{"formula": "rhombohedral BaCuRhZn", "sg": "R3m", "xc": "DFT-r2SCAN", "Ba 5d contribution to N(E_F) in states per eV per Ba atom": 0.51, "Rh 4d contribution to N(E_F) in states per eV per Rh atom": 0.58, "Cu 3d contribution to N(E_F) in states per eV per Cu atom": 0.11, "Zn 3d contribution to N(E_F) in states per eV per Zn atom": 0.016}